- Zr2NiAs2 in P63/mmc: DFT-r2SCAN (1/ρ)(dρ/dT) at 300 K 0.36 % per K, electrical resistivity at 77 K 7.0 uOhm cm, resistivity of a 8 nm nanowire along the most favorable of the three axes at 300 K 90 uOhm cm, current-weighted electron mean free path at 300 K 12 nm, Drude relaxation time at 300 K 22 fs, electronic part of the thermal conductivity at 300 K derived from the electrical resistivity via the W–F law 18 W/(m·K)